We ran PET-MAD-S 1.6 (machine-learned potential) on the rhenium molybdenum oxide ReMoO₆ in No. 99 and found that its ΔE vs. P4212 order is -8.300 meV per atom.